{"formula": "rhombohedral V2Sr3O8", "sg": "R-3m, #166", "case": "Ta on the vanadium site, 1 in 4", "xc": "DFT-PBEsol", "ΔE_sub [eV]": -0.2}
{"formula": "trigonal SnVS2Se2", "sg": "P-3m1, #164", "case": "Cr on the vanadium site, 1 in 4", "xc": "SevenNet-l3i5 (machine-learned potential)", "remark": "doubtful: it includes the strain energy of another functional's geometry", "ΔE_sub [eV]": 0.5}
{"formula": "rhombohedral H4MnAs3NS6", "sg": "R3, #146", "case": "O on the N site, 1 in 4", "xc": "DFT-PBEsol", "ΔE_sub [eV]": 1.3}
{"formula": "triclinic Mo4S2Se3Te3", "sg": "P1, #1", "case": "Cl on the Te site (site 3 of 3), 1 in 6", "xc": "r2SCAN+D3(BJ)", "ΔE_sub [eV]": 0.0}